formula & case & functional & remark & result \\
\hline
CCHCHCCCHC(a) → CHCHCCCHC(a) + C(a) on the iridium (211) surface & - & harmonic transition-state theory on optB88-vdW//rev-vdW-DF2 & the same calculation in rev-vdW-DF2 missed its lab check on barriers & log10 of the forward rate constant in s⁻¹ (200 °C) 0.7; log10 of the forward rate constant in s⁻¹ (300 °C) 2.9; log10 of the forward rate constant in s⁻¹ (400 °C) 4.4; log10 of the backward rate constant in s⁻¹ (300 °C, per site at unit coverages) -0.4 \\
Cl_Zr in freestanding 1L ZrNCl (β phase) & - & rev-vdW-DF2 & the same atoms are lower as another defect; not checked against measurements & formation energy when neutral (from Cl2 gas and hcp Zr) 10.69 eV \\
wurtzite Ga$_{0.75}$Sc$_{0.25}$N alloyed with Al at 50% of the cation sites & zero stress, one Al$_{24}$Sc$_{12}$Ga$_{12}$N$_{48}$ special quasirandom structure (SQS) & r2SCAN & not checked against measurements & static permittivity perpendicular to c (at fixed strain) 9.54; static permittivity along c (at fixed strain) 12.25 \\
amorphous TiO2 with 4.1 OH per nm² & reaction O-[C3H9Si]* + Hf(NMe2)4 → O-Hf(NMe2)3* + [C3H9Si]NMe2 (Hf(NMe2)4 = tetrakis(dimethylamido)hafnium) at a full inhibitor layer of (dimethylamino)trimethylsilane (bound by SiMe3(NMe2) + H* → SiC3H9* + C2H7N; 3.4 per nm²), less one molecule per cell,, 1.46 nm² cell, gas at 10 Pa & transition-state theory on r2SCAN+rVV10 & not checked against measurements; an unconfirmed saddle; one patch of a glass that a learned potential made; with estimated vibrations & log10 of the prefactor of the reaction from the adsorbed state in s⁻¹ (250 °C) 9.1; log10 of the rate constant of the reaction from the adsorbed state in s⁻¹ (250 °C) -9.4 \\